Computed values

- Sn1 Te10 Zr1 (Amm2), at 2 GPa: r2SCAN+rVV10 density of states within about 0.4 eV of the Fermi level 0.345 states/eV per atom
- Bi4 Cs1 K2 Rb1 Sr4 (I4mm), +0.8% biaxial strain in the (001) plane: HSE06 theoretical band gap 1.1 eV
- PtNi7 (Cmmm), +2.4% biaxial strain in the (001) plane, other dimensions held: PBEsol mean distance to the nearest neighbour 2.499 Å, shortest distance from Ni to its first shell of neighbours 2.484 Å, longest distance from Ni to its first shell of neighbours 2.638 Å
- Mo3 Nb1 Se6 Te2 (P3m1), at 2 GPa: r2SCAN+D3(BJ) volume 21 Å³ per atom
- alpha-ruthenocene (C10H10Ru), +1.5% shear strain between [100] and [001]: optB88-vdW hole mass (harmonic mean over directions) 5.126 m_e
- TeI4 (I41/amd): r2SCAN+D3(BJ) lattice constant a 16.99 Å, lattice constant c 11.85 Å, density 4.935 g/cm³, mean distance to the nearest neighbour 2.870 Å [experiment: a = 16.12, c = 11.2 Å (tetragonal, X-ray diffraction), density 5.7 g/cm³ (tetragonal)]
- Co7 Rh1 (Fm-3m): BEEF-vdW volume 12 Å³ per atom
- Ga1 In1 O6 W1 (P-31c): vdW-DF-cx mean electron mass 1.21 electron masses